DFT results

pyrite-type SnO2 (Pa-3)
functional: r²SCAN+rVV10
net moment: 0.00 μB per atom

orthorhombic CuFeO3 (Cmmm)
functional: r²SCAN+U
net moment: 0.00 μB per atom

corundum-type gallium sesquioxide
functional: r²SCAN+rVV10
net moment: 0.00 μB per atom

MgIn2N2 (R-3m)
functional: rev-vdW-DF2
net moment: 0.00 μB per atom

Bi5Fe2O12 (C2/m)
functional: r²SCAN+U
net moment: 0.00 μB per atom

triclinic Ag11V6O26 (P-1)
functional: r²SCAN+U
net moment: 0.00 μB per atom

orthorhombic Y3Ru2Ga9 (Immm)
functional: r2SCAN
net moment: 0.00 μB per atom

hexagonal Sn3WO6 (P6_3)
functional: r²SCAN+rVV10
net moment: 0.00 μB per atom

ringwoodite (dimagnesium silicate)
functional: HSE06
net moment: 0.00 μB per atom

CsAlO2 (Fd-3m)
functional: r2SCAN
net moment: 0.00 μB per atom

orthorhombic CdInAsS (Pca2_1)
functional: r²SCANh
net moment: 0.00 μB per atom

tetragonal Sc2WO6 (P4_2/mnm)
functional: r2SCAN
net moment: 0.00 μB per atom

orthorhombic NiRu2Al3 (Cmmm)
functional: r2SCAN
net moment: 0.00 μB per atom

hexagonal Sc2SnC (P6_3/mmc)
functional: r2SCAN
net moment: 0.00 μB per atom

orthorhombic SrGe2O3 (Cmcm)
functional: r²SCAN+rVV10
net moment: 0.00 μB per atom

orthorhombic Nd2CoC (Immm)
functional: r2SCAN
remark: 4f moments left out
net moment: 0.00 μB per atom